Calculated properties

[DFT-HSE06] ordered RbCl₀.₈I₀.₂(100) (C2/m), 6.8 Å film: EA = 1.57 eV
[rVV10] Hf₃S₄Te₂ (C2/m), 2D sheet, 1 layer: EA = 5.03 eV
[r²SCAN+D3(BJ)] Bi₂PoSe₂ (R3m), 2D sheet, 2 layers (remark: doubtful): EA = 5.80 eV
[DFT-HSE06] MgZn₄Se₄Te(010) (Imm2), 4.1 Å film: EA = 3.07 eV
[vdW-DF-C09] Na₂CrF₄(010) (P2₁/c), 4.7 Å film: EA = 1.62 eV
[WC] BaTlSb(101̄0) (P6₃mc), 8.4 Å film: EA = 2.33 eV
[DFT (LDA)] KNa₂VSe₄, (100) thin film, about 11 Å thick (on the ordered crystal's own axes), with Te for the outermost Se: EA = 4.87 eV
[DFT-r2SCAN] Na2Tl3Br5, (100) film, about 13 Å thick (on the ordered crystal's own axes), with Cs for the outermost Tl: EA = 1.26 eV
[DFT-HSE06] 2H-CuAlO2 (P63/mmc), (10-10) surface, 9.9 Å film: EA = 2.64 eV
[DFT-PBEsol] MgPb₂S₃(001) (Immm), 12.2 Å film: EA = 3.45 eV
[HSEsol] Hg3SSe2 (Cc), (010) surface, 6.4 Å film: EA = 4.47 eV
[DFT-r2SCAN] Ge₉C(112̄0) (R3m), 7.8 Å film: EA = 4.62 eV